DFT results

formula; system; method; remark; result
vitreous In2O3; one He atom; PBE0-D3(BJ) on r2SCAN+rVV10 geometries; "not checked against measurements; a learned potential made the glass; in some cells a lower path may be missing"; "median percolation barrier for permeation through 5 glass cells, each measured from the free gas 1.79 eV; energy barrier for diffusion along the easiest path through the glass (highest point minus lowest-energy site, median of 5 supercells) 1.50 eV"
hydroxylated α-Al2O3(1-102) (4.1 terminal OH/nm², 4.1 bridging OH/nm²); "surface Al atom (bonded to 5 O, and to O of the adsorbate; 1.6 Å below the adsorbate-free surface's top heavy atom) beside intact adsorbed acetylacetone (enol), coverage = 0.82/nm2"; HSE06 ΔSCF on r2SCAN+rVV10 geometries; at best metastable, as a reacted form is lower; Al 2p3/2 core-level shift with respect to the substrate line 0.13 eV